Simulation summary

cadmium zinc sulfide (CdZn4S5) (Imm2), (152) surface by r2SCAN => surface formation energy 0.5 J m-2
VMnGa5 (Cmmm), (310) surface by r2SCAN => surface formation energy 1.1 J m-2
Nd2Mn3Cu9As7 (P-6), (11-20) surface by r2SCAN => surface formation energy 1.0 J m-2
NbMn2 (P63/mmc), (11-20) surface by r2SCAN => surface formation energy 2.2 J m-2
(102)-oriented famatinite Cu3SbS4 surface (I-42m) by r2SCAN => surface formation energy 0.3 J m-2
magnesium nickel hydride (MgNi3H6) (R-3m), (02-21) surface, spin polarization neglected by r2SCAN => surface formation energy 0.2 J m-2
(310)-oriented A15 trivanadium silicide surface by r2SCAN => surface formation energy 2.6 J m-2
(331)-oriented cubic Laves phase ZrMo2 surface by r2SCAN => surface formation energy 2.9 J m-2
potassium lithium vanadium oxide (K2LiVO4) (C2/m), (111) surface by r2SCAN => surface formation energy 0.4 J m-2
zirconium nickel oxide (Zr3NiO) (Cmcm), (011) surface, spin polarization neglected by r2SCAN => surface formation energy 2.0 J m-2
CuZn2GaTe4 (I-42m), (101) surface by r2SCAN => surface formation energy 0.4 J m-2
ScPO4·2H2O (P21/c), (10-1) surface by r²SCAN+rVV10 => surface formation energy 0.7 J m-2
calcium beryllium phosphide (CaBe2P2) (P-3m1), (10-11) surface by r2SCAN => surface formation energy 0.5 J m-2
(100)-oriented TlSeS surface (C2) by r²SCAN+rVV10 => surface formation energy 0.2 J m-2
iron aluminum silicide (Fe3Al2Si3) (P-1), (10-2) surface, spin polarization neglected by r2SCAN => surface formation energy 2.1 J m-2
(20-21)-oriented NiAs-type cobalt arsenide surface by r²SCAN+rVV10 => surface formation energy 1.4 J m-2